When CaVF6 (space group Fm-3m) (element: K) is calculated with the filling of voids (a learned potential's choice of filling), the number of K atoms inserted per formula unit is 1.